Calculated properties

the study of a defect (r2SCAN+rVV10, against HSE06's band edges, with one trapped carrier's self-interaction removed) gives an Al_Si center in Be₂SiS₂Cl₄ (Ibam) an E_f(defect) at E_F = (E_V + E_C)/2 for the most favorable chemical potentials of 0.42 eV.

hybrid DFT (HSE06) predicts that Na₂La₂Ag(BO₃)₃ (Ima2) has a calculated direct band gap of 4.31 eV.

DFT-PBEsol predicts that RuPt₂ (P3̄m1) has an elastic shear modulus of 122 GPa and an E-modulus of 323 GPa.

PET-MAD, anharmonic (SCPH), static frequency at 300 K, on a structure that the potential relaxed and DFT didn't gives Ca₂LaGa₃ZrSi₂O₁₄ (C2) (temperature: 300) a static frequency of the lowest Γ-point optical phonon at 300 K from SCPH with a machine-learned potential of 63 1/cm.

DFT (r2SCAN) predicts that a (0001)-oriented Ge₂S₃ surface (P3̄1m) has an E_surf of 0.02 J/m².

r2SCAN0 predicts that Ca₁₅CuO₁₆ (C2/m) has a calculated bandgap energy of 4.71 eV.

DFT (r2SCAN) gives a (100)-oriented Ruddlesden-Popper Sr₃Hf₂O₇ surface (Cmc2₁) an ionisation energy of 4.33 eV.

DFT (r2SCAN) predicts that a (011)-oriented Hf₂ZrAlN surface (Cmcm) has an electron work function of 3.73 eV.

DFT (r2SCAN) predicts that a neutral O vacancy in PdCrO2 (R-3m) has a M_tot(with vacancy) − M_tot(pristine) of 0.02 μB.

DFT (r2SCAN) predicts that LiSr₃AlSb₂Se₂ (P2₁/c) has an elastic shear modulus of 29 GPa and an E-modulus of 70 GPa.

DFT (r2SCAN) gives a (011̄2)-oriented BaLa₂GeS₂ surface (P3̄m1) an electron work function of 2.95 eV.

DFT (r2SCAN) predicts that a (101)-oriented CuMgAsO₄ surface (Cmcm) has an E_surf of 0.59 J/m².